| compound | method | energy from the start [eV] |
|---|---|---|
| Si: silicon with 4 Si added, in charge state +2, structure 03b74a | PBEsol | -0.32 |